When the gas-phase oxidative addition RuCl4 + H2 → RuH2Cl4 is calculated with r²SCAN-D4//ωB97X-D3(BJ) (remark: the same calculation in ωB97M-V missed its lab check on transition metals' reaction enthalpies; a ground state's spin is unsure; a structure keeps a stray imaginary mode; spin-contaminated; a species has a lower, rearranged form; the bond is only partly broken in the product), the reaction enthalpy ΔHr (298 K) is 61.3 kJ mol⁻¹.
When the gas-phase reaction IrCp(cod) + NH3 → Ir(NH2)(cod) + CpH (cod: 1,5-cyclooctadiene) is calculated with ωB97M-V//PBE0-D3(BJ) (remark: not checked against measurements; a species has a lower, rearranged form), the ΔrH(298 K) is 232.5 kJ mol⁻¹, the reaction Gibbs energy, ΔrG, at T = 298 K and p = 1 bar is 221 kJ mol⁻¹, the reaction Gibbs energy, ΔrG, at T = 500 K and p = 1 bar is 212 kJ mol⁻¹ and the reaction Gibbs energy, ΔrG, at T = 700 K and p = 1 bar is 204 kJ mol⁻¹.
We ran r²SCAN+rVV10 on polar orthorhombic (Pca21) Hf0.5Zr0.5O2 with Al on 6.25% of the cation sites and compensating vacancies on 1.56% of the O sites ((001) epitaxial film, biaxial strain of -2%, alloy modelled by one Hf15Zr15Al2O63 SQS, spatially uniform switching where the spacer layers turn polar and the polar layers turn into spacers) and found that its mean anion displacement relative to the cations is 0.474 Å and its path-averaged effective charge of an anion is -2.04 e.
We ran rev-vdW-DF2 on the band of the Zr-O stretch of OH bonded to Zr (3 modes per cell) on hydroxylated m-ZrO2(-111) (per nm²: 2.3 terminal OH, 2.3 μ-OH, 2.3 H2O) (in-plane cell area of 1.3 nm²) (remark: such values missed their lab check in r2SCAN+rVV10; less sure, as it couples to atoms that were held) and found that its harmonic vibrational frequency (intensity-weighted average) is 464 1/cm.
We ran r²SCAN-D4//ωB97X-D3(BJ) on e + CHFBr2 → H + CFBr2+ + 2e (dissociative ionization, gas phase) and found that its minimum energy thermochemically required for the reaction at 0 K is 11.88 eV.
When gaseous SnH2(OMe)2 (name: dihydridodimethoxotin) is calculated with B2GP-PLYP-D3(BJ)//ωB97X-D3(BJ) (remark: not checked against measurements), the vertical ionization potential is 10.07 eV, the first adiabatic ionization energy is 9.21 eV, the adiabatic electron affinity (AEA) is 0.33 eV and the vertical electron detachment energy of the anion is 2.06 eV.
When an O atom (bonded to 4 In; 3.65 Å from the defect) at an O vacancy (charge 0; the missing O was bonded to 2 In and 2 Zn; nearest metals Zn at 1.7 Å, In at 1.7 Å, In at 2.3 Å, Zn at 3.0 Å and Ga at 3.5 Å) in amorphous indium gallium zinc oxide with an atomic ratio of In:Ga:Zn = 1:1:2 is calculated with HSE06 on r²SCAN geometries (remark: such values missed their lab check; a learned potential made the glass; the structure isn't a minimum in HSE06), the ¹⁷O QCC (C_Q) is -2.62 MHz.
We ran transition-state theory on optB88-vdW//r²SCAN+rVV10 on the reaction N-H* + BuCHCH2 → N-(BuCHCH2·H)* (BuCHCH2 = 1-hexene) on a-Si3N4 with an areal density of 4.3 per nm² for NH2 and 4.3 per nm² for NH (supercell area 1.16 nm², p_gas = 10 Pa) (remark: r2SCAN+rVV10 missed its lab check on sticking probabilities; its edge-sharing tetrahedra may be unusually reactive; one patch of a glass that a learned potential made; the slab has a lower form) and found that its Arrhenius Ea of the reaction from the adsorbed state at 250 °C is 1.97 eV, its log k (base 10, k in s⁻¹) for the surface reaction from the adsorbed state at 250 °C is -8.5, its log10(k_rev/s⁻¹) at 250 °C is -8.5 and its base-10 logarithm of the reactive sticking coefficient, 250 °C is -18.6.
We ran PBEsol on HfO2:Si (Pca2₁, Si on 6.25% of cation sites) ((001) epitaxial film, biaxial strain of -3%, alloy modelled by one Hf30Si2O64 SQS, spatially uniform switching where the spacer layers turn polar and the polar layers turn into spacers) (remark: not checked against measurements) and found that its energy barrier to polarisation reversal, ΔEb is 79.1 meV per formula unit, its total energy change on polarization reversal with the dopant configuration frozen is 0.0 meV per formula unit and its spontaneous polarisation along c, taken as half the switched charge is 56.6 μC/cm2.
When Zr on Mo's site in free-standing monolayer 2H-MoS2 is calculated with HSE06 (remark: such values missed their lab check), the (+1/0) thermodynamic transition level above the valence band edge is -0.03 eV, the (+1/0) thermodynamic transition level below the conduction band edge is 2.25 eV, the charge-state transition energy E(+1/0) on the absolute vacuum scale is -6.40 eV, the (0/-1) thermodynamic transition level above the valence band edge is 0.88 eV, the (0/-1) thermodynamic transition level below the conduction band edge is 1.35 eV and the charge-state transition energy E(0/-1) on the absolute vacuum scale is -5.50 eV.
We ran scalar-relativistic ωB97M-V on an isolated pair of neutral H and Na atoms (lowest electronic state found, relative to the separate atoms) (remark: not checked against measurements) and found that its interaction potential at an internuclear distance of 1.2 Å is 0.631 eV, its interaction potential at an internuclear distance of 1.3 Å is -0.342 eV and its interaction potential at an internuclear distance of 1.4 Å is -1.020 eV.
When an Y dopant on a Ga site (Y_Ga) in As1 Ga1 (defect charge of 0) is calculated with r²SCAN (remark: such values missed their lab check; one k-point can split like atoms by about 0.3 eV), the initial-state As 3d core-level shift (CLS) in binding energy vs. pristine bulk, mean over 4 atoms 2.7 Å from the defect centre is -0.51 eV and the initial-state As 3d core-level shift (CLS) in binding energy vs. pristine bulk, mean over 4 atoms 4.7 Å from the defect centre is 0.03 eV.